Task: estimate the r2SCAN result for tetragonal B2CCeCo2 in I4/mmm.
Answer: volume 10.8 Å³/atom

Task: estimate the PBEsol result for orthorhombic Dy2S4Zr in Cmmm.
Answer: density 5.87 g/cm³ and states at Fermi level 0.42 per eV per atom

Q: What does r2SCAN give for cubic In8KNi in Fm-3m?
A: The volume is 28.7 Å³/atom.

Q: What does r2SCAN give for rhombohedral Bi6MoO12 in R-3?
A: The volume is 15.4 Å³/atom.

Task: estimate the r2SCAN result for SrPd3As in P4mm.
Answer: density 8.02 g/cm³, energy above competing phases 23 meV/atom, cohesive energy 4.13 eV/atom and states at Fermi level 0.40 per eV per atom

Task: estimate the HSE06 result for monoclinic BaN6 in C2/m.
Answer: theoretical least direct gap 4.63 eV and density 3.35 g/cm³
In the lab, BaN6 (P21/m) shows a density of 3.22 g/cm³.

Task: estimate the r2SCAN result for NaCo(CO3)2 in P-31c.
Answer: magnetic moment 0.00 μB/atom

Q: What does G₀W₀@r2SCAN give for orthorhombic As2MgO16Ti5 in Cmmm?
A: The theoretical excess of the least direct gap over the band gap by G0W0, before the exciton is 0.00 eV.

Task: estimate the r2SCAN result for trigonal Al2Co3Si4 in P-3m1.
Answer: formation energy -0.35 eV/atom

Task: estimate the r2SCAN result for tetragonal GeLi in I41/amd.
Answer: density 4.21 g/cm³, energy above competing phases 34 meV/atom, cohesive energy 3.00 eV/atom and states at Fermi level 0.20 per eV per atom
In the lab, GeLi (I41/a) shows a density of 3.75 g/cm³.

Task: estimate the anisotropic Eliashberg theory in PBEsol result for tetragonal AsLiSiTi in P4/nmm.
Answer: superconducting temperature by anisotropic Eliashberg theory 0.0 K

Task: estimate the r2SCAN+rVV10 with independent particles and HSE06's gap, at 589 nm result for cubic O3Sc2 in Ia-3 (gap: HSE06, wavelength: 589, thickness: 500).
Answer: refractive index at 589 nm, if that lies below the direct gap 2.02 and birefringence at 589 nm, if that lies below the direct gap 0.000

Q: What does r2SCAN give for orthorhombic MoO4Pb in Cmcm?
A: The electron effective mass is 2.31 m_e.

Q: What does r2SCAN+rVV10 give for monoclinic Br6Hg3Se2Zr in C2/c?
A: The magnetic moment is 0.00 μB/atom.

Task: estimate the r2SCAN with independent particles and r2SCAN's gap, at long wavelengths result for monoclinic AgGaS3Zn in Cm.
Answer: long-wave birefringence by independent particles 0.065 and long-wave refractive index by independent particles 2.51

Q: What does r2SCAN, for the best-conducting or the mean polarisation give for hexagonal CaGaHg in P-6m2?
A: The energy of the lowest plasmon for the best-conducting or the mean polarisation is 7.06 eV.